Simulation summary

When ytterbium diiodide (YbI2) (No. 58) (sheared by +1.8% between the [001] and [100] axes) is calculated with r2SCANh, the photon energy at which the absorption coefficient reaches 10 μm⁻¹ is 5.619 eV, the spectral reflectance at 589 nm is 10.60 %, the optical constant n at 589 nm is 1.966, the 589 nm extinction coefficient is 0.000, the optical constant n at 193 nm is 2.696 and the 193 nm extinction coefficient is 1.070.
When orthorhombic perovskite cadmium titanium oxide (No. 62) (uniaxially strained by -1.6% along [001]) is calculated with GW (G0W0@PBE), the photon energy at which the absorption coefficient reaches 10 μm⁻¹ is 4.033 eV, the spectral reflectance at 589 nm is 17.61 %, the optical constant n at 589 nm is 2.446, the 589 nm extinction coefficient is 0.000, the optical constant n at 193 nm is 1.815 and the 193 nm extinction coefficient is 1.110.